First-principles data

TiN(111), with a full layer of O in the places of the next N, and H on one O in three, reaction O-H* + MoO2Br2 → O-MoO2Br* + HBr, 0.93 nm² cell, gas at 10 Pa | transition-state theory on rev-vdW-DF2//r2SCAN+rVV10 (remark: this method missed its lab check on sticking probabilities; the path was followed in a higher electronic state) | log10 γ (γ = reaction probability per collision) at 250 °C -3.9
the Σ3 (22-1)/(001)[1-10] asymmetric tilt grain boundary in rock-salt TaC | PBEsol with spin–orbit coupling + Landauer transport (remark: the same calculation in r2SCAN missed its lab check on pure metals' clean boundaries) | resistance-area product 1.86 fΩ m² | mean electron reflection probability for incidence from the (22-1) grain 68.5 % | mean electron reflection probability for incidence from the (001) grain 62.5 % | Landauer G/A 0.3515 ×10¹⁵ S/m²
the gas-phase reaction Zr(OMe)4(C2H4) → Zr(OMe)4 + C2H4 | ωB97M-V//PBE0-D3(BJ) (remark: not checked against measurements; a ligand is only loosely held) | bond-breaking enthalpy at 298 K 11.9 kJ/mol | reaction Gibbs energy, Δ$_r$G, at T = 298 K and p = 1 bar -20 kJ/mol | reaction Gibbs energy, Δ$_r$G, at T = 500 K and p = 1 bar -44 kJ/mol | reaction Gibbs energy, Δ$_r$G, at T = 700 K and p = 1 bar -69 kJ/mol
bare W(110) slab, H2 adsorbed on a full inhibitor layer of acetylacetone (enol) (bound by Hacac → C5H7O2* + ½ H2; 2.7 per nm²), 1.48 nm² supercell, gas pressure 10 Pa | transition-state theory on optB88-vdW//r2SCAN+rVV10 (remark: r2SCAN+rVV10 missed its lab check on layers' densities and losses) | log10 of the equilibrium fractional coverage by the intact molecule at 250 °C, ignoring reactions -7.3